- clean (110) facet of Mo, reaction Hf(NMe2)4 → C8H23HfN4* + H* (by C-H scission; Hf(NMe2)4 = tetrakis(dimethylamido)hafnium) at a full inhibitor layer of ethanol (bound by EtOH → C2H5O* + ½ H2; 5.9 per nm²), less one molecule per cell,, surface cell area 1.54 nm², p = 10 Pa: transition-state theory on rev-vdW-DF2//r2SCAN+rVV10 (remark: not checked against measurements; the reference layer relaxed to a lower form; with estimated vibrations) Arrhenius activation energy of the reaction from the adsorbed state at 250 °C 1.11 eV, log k (base 10, k in s⁻¹) for the surface reaction from the adsorbed state at 250 °C -1.6, log10 of the rate constant of the reverse reaction in s⁻¹ at 250 °C 3.2, log10 of the reaction probability per surface collision at 250 °C -16.5